Calculated properties

amorphous SiO2 with 4.1 Si-CH3 per nm², etch step (*O)2Si(CH3)2 + H2O(g) → (*O)2Si(CH3)(OH) + CH4(g) (H2O replacing CH3), at the Si that starts bonded to O at 1.64, O at 1.65, C at 1.84 and C at 1.85 Å, whose 1.85 Å bond breaks, 1.45 nm² cell; HSE06-D3(BJ)//r2SCAN+rVV10 with a CCSD(T) cluster correction (remark: r2SCAN+rVV10 missed its lab check on barriers; may include the release of crowding strain; one patch of a glass that a learned potential made; one site of one small amorphous model); intrinsic activation barrier (referenced to the adsorbed reactants) 2.47 eV; transition-state energy relative to the separated reactants 2.15 eV; reverse barrier from the adsorbed products 3.62 eV
clean (111) surface of copper, reaction hexyne → C6H9* + H* (by C-H scission; hexyne = 3-hexyne), A = 0.88 nm² per cell; optB88-vdW//r2SCAN+rVV10 (remark: r2SCAN+rVV10 missed its lab check on barriers); ΔE‡ (from the adsorbed state) 1.30 eV; transition-state energy relative to the separated reactants -0.06 eV
2×1-reconstructed clean Si(001), reaction AsH2C(CH3)3(g) → AsHC(CH3)3* + H* (dissociative adsorption; AsHC(CH3)3 goes to the Si atom and H to the Ge atom) at neighbouring atoms of two dimers in one row (bare Si and bare Ge), A = 2.36 nm² per surface cell; r2SCAN+rVV10 (remark: this method missed its lab check on barriers; a state with two lone dangling bonds may have a lower, spin-polarized form); transition-state energy relative to the adsorbed state 0.43 eV; transition-state energy relative to the separated reactants -1.03 eV; backward reaction barrier 1.00 eV
Ge(001)-(2×1):H at an in-plane strain of −1.5%, reaction H* + H* → H2(g) (recombinative desorption) at the two atoms of one dimer (Ge-H and Ge-H), A = 2.48 nm² per surface cell; HSE06-D3(BJ)//r2SCAN+rVV10 with a ωB97M-V cluster correction (remark: r2SCAN+rVV10 missed its lab check on barriers); activation barrier 2.57 eV; reverse barrier from the adsorbed products 1.17 eV